{"compound": "strontium sulfite", "space_group": "Pnma, no. 62", "method": "r2SCAN meta-GGA", "elastic constant (C44) [GPa]": 41.4, "elastic constant (C55) [GPa]": 30.7, "elastic constant (C66) [GPa]": 24.4}
{"compound": "MgRh6Zn", "space_group": "C2/m", "method": "r2SCAN meta-GGA", "interband ε2 (3 eV)": 19, "interband ε2 (5 eV)": 7.1}
{"compound": "CeO12Sr3Ti4", "space_group": "Pm, no. 6", "method": "r2SCAN+U", "magnetic moment [μB/atom]": 0.00}
{"compound": "As8Te9", "space_group": "R-3m", "method": "r2SCAN+rVV10", "reflectance (450 nm) [%]": 81, "reflectance (550 nm) [%]": 79, "reflectance (633 nm) [%]": 76, "reflectance (650 nm) [%]": 75}
{"compound": "CaHf4Se8", "space_group": "R-3m, no. 166", "method": "HSE06 hybrid DFT", "calculated band gap [eV]": 0.00}
{"compound": "Al2Au8In", "space_group": "C2/m, no. 12", "method": "r2SCAN meta-GGA", "reflectance (450 nm) [%]": 64, "reflectance (550 nm) [%]": 70, "reflectance (633 nm) [%]": 74, "reflectance (650 nm) [%]": 75}
{"compound": "In2MgRh2", "space_group": "Imma, no. 74", "method": "r2SCAN meta-GGA", "nearest neighbours (Rh–In) [Å]": 2.67, "nearest neighbours (Mg–Rh) [Å]": 2.72}
{"compound": "BIr2PdSc", "space_group": "P4/mmm, no. 123", "method": "r2SCAN meta-GGA", "colour CIELAB (L*)": 79, "colour CIELAB (a*)": -1, "colour CIELAB (b*)": 6, "colour CIELAB (C*)": 6}
{"compound": "PdSn3", "space_group": "Cmce, no. 64", "method": "r2SCAN meta-GGA", "elastic constant (C44) [GPa]": 33.0, "elastic constant (C55) [GPa]": 24.7, "elastic constant (C66) [GPa]": 22.3}
{"compound": "Ga2Tb3", "space_group": "I4/mcm, no. 140", "method": "r2SCAN meta-GGA", "formation energy [eV/atom]": -0.64}
{"compound": "Zr2(AsO4)2(SO4)", "space_group": "Cc", "method": "r2SCAN meta-GGA", "electrons per atom (filled shells, Zr 4d)": 1.7, "band centre from the valence band top (filled shells, Zr 4d) [eV]": -3.42, "electrons per atom (filled shells, As 4s)": 0.5, "band centre from the valence band top (filled shells, As 4s) [eV]": -8.18, "electrons per atom (filled shells, As 4p)": 1.1, "band centre from the valence band top (filled shells, As 4p) [eV]": -4.48}
{"compound": "Ca2CuZn", "space_group": "P4/mmm, no. 123", "method": "r2SCAN meta-GGA", "quadrupole coupling size (Cu) [MHz]": 4.60, "highest NQR line (Cu) [MHz]": 2.30, "field gradient Vzz (Zn) [×10²¹ V/m²]": -0.49, "field gradient's asymmetry (Zn)": 0.00, "quadrupole coupling size (Zn) [MHz]": 1.43, "highest NQR line (Zn) [MHz]": 0.430}
{"compound": "BaCu2(PO4)2", "space_group": "P-1", "method": "r2SCAN+U", "nearest neighbours (P–O) [Å]": 1.51, "nearest neighbours (Cu–O) [Å]": 1.94, "nearest neighbours (Ba–O) [Å]": 2.78}
{"compound": "NiFeF4", "space_group": "Pnc2", "method": "r2SCAN+U", "hole mass (along a) [m_e]": 21}
{"compound": "CaLaMg2Co", "space_group": "P4/mmm", "method": "r2SCAN meta-GGA", "bulk modulus [GPa]": 36}
{"compound": "BaMnS5Y2", "space_group": "I4/mcm, no. 140", "method": "r2SCAN meta-GGA", "bulk over shear modulus": 1.99, "longitudinal sound speed [km/s]": 5.10, "transverse sound speed [km/s]": 2.80, "mean sound speed [km/s]": 3.12, "Debye temperature [K]": 329, "minimum lattice thermal conductivity [W/(m K)]": 0.74}
{"compound": "HO13P3Sr5", "space_group": "P63, no. 173", "method": "r2SCAN meta-GGA", "nearest neighbours (H–O) [Å]": 0.97, "nearest neighbours (P–O) [Å]": 1.54, "nearest neighbours (Sr–O) [Å]": 2.48}
{"compound": "CaRu2SiP", "space_group": "I4mm", "method": "r2SCAN meta-GGA", "field gradient Vzz (Ca) [×10²¹ V/m²]": -3.01, "field gradient's asymmetry (Ca)": 0.00, "quadrupole coupling size (Ca) [MHz]": 2.97, "highest NQR line (Ca) [MHz]": 0.636, "field gradient Vzz (Ru) [×10²¹ V/m²]": 5.27, "field gradient's asymmetry (Ru)": 0.25}
{"compound": "BaGaGeZn2", "space_group": "I4mm, no. 107", "method": "r2SCAN meta-GGA", "states at the Fermi level per eV per atom of its element (Ba 5d)": 0.40, "states at the Fermi level per eV per atom of its element (Zn 3d)": 0.013, "states at the Fermi level per eV per atom of its element (Ga 4s)": 0.027, "states at the Fermi level per eV per atom of its element (Ga 4p)": 0.52, "states at the Fermi level per eV per atom of its element (Ge 4s)": 0.025, "states at the Fermi level per eV per atom of its element (Ge 4p)": 0.39}
{"compound": "Cl5CuKMg", "space_group": "C2/c, no. 15", "method": "r2SCAN+U+rVV10", "mean Bader basin volume (K) [Å³]": 20.7, "mean Bader basin volume (Cu) [Å³]": 13.5, "mean Bader basin volume (Mg) [Å³]": 5.5, "mean Bader basin volume (Cl) [Å³]": 31.1}
{"compound": "LaMoO4", "space_group": "C2/c, no. 15", "method": "r2SCAN+U", "bulk modulus [GPa]": 132}
{"compound": "CaO12Ti4Y3", "space_group": "P1, no. 1", "method": "HSE06 hybrid DFT", "calculated least direct gap [eV]": 1.72}
{"compound": "RuIr5Ga4", "space_group": "P4/mmm", "method": "r2SCAN meta-GGA", "absorption of a small sphere in water (400 to 700 nm) [μm²/μm³]": 15, "absorption of a small sphere in water (700 to 1350 nm) [μm²/μm³]": 4.5}
{"compound": "Hf3PdAl3", "space_group": "Cmcm", "method": "r2SCAN meta-GGA", "states at the Fermi level per eV per atom of its element (Hf 5d)": 0.80, "states at the Fermi level per eV per atom of its element (Pd 4d)": 0.21, "states at the Fermi level per eV per atom of its element (Al 3p)": 0.17}